α-cristobalite SiO₂ cut along the (101) plane and hydroxylated to 4.9 Q³ Si–OH groups per nm², etch step (*CH2)2(*O)SiF + HCl(g) → (*CH2)2SiClF + *OH (HCl breaking the Si-O back bond; CH2 in place of two of the site's O neighbours), 1.63 nm² cell by r2SCAN+rVV10 -> ΔZPE for reactant adsorption 0.05 eV, zero-point term in the energy of reaction, referenced to the separated reactants 0.14 eV
adsorbate-free Cu₂O(111), ligand transfer O* + SOCl2 → O-SOCl* + Cl*, which hands Cl to a top Cu atom (originally bonded to 1 O), 1.24 nm² cell by r2SCAN+rVV10 -> ΔZPE of adsorption before reaction 0.02 eV, zero-point correction to ΔE_r, infinitely separated reactants to product 0.02 eV